Computed values

CsCrSO₆ [P312], ↑↑ spin arrangement
functional: LDA
maximum spin magnetic moment on a single atom: 0.909 Bohr magnetons

LaAgPb₂Al [I-4m2], in the unit cell of LaAgGa₂Al
functional: PBEsol+D3
average DOS within approximately ±0.2 eV of the Fermi level: 0.400 states/eV per atom

LuInCl₆ [C2/c]
functional: MACE-MPA-0+D3(BJ) (machine-learned potential)
Hill shear modulus: 7.31 GPa
VRH-averaged elastic modulus E: 17.99 GPa
Poisson's ratio (Hill): 0.230

Fe₅Si [C2/m], ferromagnetic configuration
functional: optB86b-vdW
theoretical energy band gap: 0.00 eV

Co₆GaAl₅ [Cmmm], ε_biax = +1% in the (001) plane
functional: optPBE-vdW
average DOS within approximately ±0.4 eV of the Fermi level: 0.526 states/eV per atom

BaFeSeO6 [C2], spins up-up-down-down
functional: optPBE-vdW
maximum spin magnetic moment on a single atom: 1.614 Bohr magnetons
energy difference E − E(ferromagnetic start): 12.92 meV per Fe atom

BaIrGeO6 [P312], +1% biaxial strain in the (0001) plane
functional: r2SCAN
ε_⊥ (normal to the (0001) plane): -0.947 %

TaW₆Ti [P4/mmm]
functional: PET-OMat-S (machine-learned potential)
average volume per atom: 16.3 Å3/atom